Computed values

Co at the coincidence boundary between Mo (110) and 3C-SiC (111) terminated by Si, one impurity atom per 0.84 nm², near-coincidence match of 6:5 surface cells, in-plane rotation 19.5°, misfit accommodated by straining SiC 2.3% and 0.2% by DFT (r2SCAN) (remark: not checked against measurements; an idealized interface, with no sites tried inside the SiC; includes a transfer of charge that parted faces wouldn't have) -> surface segregation energy E<sub>seg</sub>^surf relative to substitution in bulk Mo, solute on the SiC fracture surface (negative if bound) -0.22 eV
Rh at the Σ3 (112)[1-10] symmetric tilt grain boundary of bcc Mo, one segregated atom for every 0.73 nm² of boundary by DFT (r2SCAN) (remark: not checked against measurements) -> energy change on moving the solute from a substitutional site in bulk Mo to its most stable site on either fracture surface -1.09 eV